Computed values

With transition-state theory on rev-vdW-DF2//r²SCAN+rVV10, we obtain for bis(ethylbenzene)molybdenum adsorbed on a full inhibitor layer of aniline (bound by aniline + OH* → C6H6N* + H2O; 4.5 per nm²) on amorphous Al2O3 surface bearing 7.2 OH groups per nm² (cell footprint 1.11 nm², gas pressure set to 10 Pa) (remark: not checked against measurements; crowded by its periodic images; one patch of a glass that a learned potential made; the slab has a lower form; with estimated vibrations) a common logarithm of the fraction of sites occupied by the intact molecule at equilibrium at 250 °C, disregarding reactions of -9.1. With transition-state theory on r²SCAN+rVV10, we obtain for tricarbonyl(trimethylenemethane)ruthenium adsorbed on a full inhibitor layer of bis(dimethylamino)dimethylsilane (bound by SiMe2(NMe2)2 → SiC6H17N2* + ½ H2; 1.9 per nm²), less one molecule per cell, on bare Ru(0001) (1.57 nm² cell, gas at 10 Pa) (remark: not checked against measurements; with estimated vibrations) a common logarithm of the fraction of sites occupied by the intact molecule at equilibrium at 250 °C, disregarding reactions of 0.0. Calculations on MoO2Cl2 adsorbed on a full inhibitor layer of CF3COOH (bound by CF3COOH + NH2* → C2O2F3* + NH3; 3.4 per nm²) on a-Si3N4 slab terminated by NH2 (4.3 nm⁻²) and NH (4.3 nm⁻²) (cell footprint 1.16 nm², gas pressure set to 10 Pa) with transition-state theory on rev-vdW-DF2//r²SCAN+rVV10 (remark: not checked against measurements; one patch of a glass that a learned potential made; the slab has a lower form; with estimated vibrations) yield a common logarithm of the fraction of sites occupied by the intact molecule at equilibrium at 400 °C, disregarding reactions of -9.7. Calculations on tetrakis(dimethylamido)hafnium adsorbed on a full inhibitor layer of butanal (bound by butanal → C4H7O* + ½ H2; 4.0 per nm²) on bare W(110) (1.48 nm² cell, gas at 10 Pa) with transition-state theory on optB88-vdW//r²SCAN+rVV10 (remark: not checked against measurements; with estimated vibrations) yield a common logarithm of the fraction of sites occupied by the intact molecule at equilibrium at 250 °C, disregarding reactions of -7.4. With transition-state theory on ωB97M-V//r²SCAN+rVV10, we obtain for (ethylcyclopentadienyl)(pyrrolyl)ruthenium adsorbed on hydroxylated m-ZrO2(-111) surface (4.5 bridging OH/nm²) (cell footprint 1.33 nm², gas pressure set to 10 Pa) (remark: not checked against measurements) a common logarithm of the fraction of sites occupied by the intact molecule at equilibrium at 250 °C, disregarding reactions of 0.0. Calculations on tetrakis(dimethylamido)hafnium adsorbed on a full inhibitor layer of pyridine (bound by pyridine + H* → C5H6N*; 1.4 per nm²), less one molecule per cell, on amorphous TiO2 surface bearing 4.1 OH groups per nm² (cell footprint 1.46 nm², gas pressure set to 10 Pa) with transition-state theory on optB88-vdW//r²SCAN+rVV10 (remark: not checked against measurements; one patch of a glass that a learned potential made; with estimated vibrations) yield a common logarithm of the fraction of sites occupied by the intact molecule at equilibrium at 250 °C, disregarding reactions of 0.0. Calculations on tetrakis(dimethylamido)hafnium adsorbed on bare Pt(111) (1.07 nm² cell, gas at 10 Pa) with transition-state theory on optB88-vdW//r²SCAN+rVV10 (remark: not checked against measurements; its electronic state is in doubt) yield a common logarithm of the fraction of sites occupied by the intact molecule at equilibrium at 250 °C, disregarding reactions of 0.0. With transition-state theory on rev-vdW-DF2//r²SCAN+rVV10, we obtain for tris(acetylacetonato)ruthenium adsorbed on a full inhibitor layer of acetic acid (bound by AcOH + OH* → C2H3O2* + H2O; 0.7 per nm²) on SiOCH model surface of methylated a-SiO2 (2.8 Si-CH3/nm², 1.4 OH/nm²) (cell footprint 1.45 nm², gas pressure set to 10 Pa) (remark: not checked against measurements; crowded by its periodic images; one patch of a glass that a learned potential made; the slab may have a lower form; with estimated vibrations) a common logarithm of the fraction of sites occupied by the intact molecule at equilibrium at 250 °C, disregarding reactions of -7.0.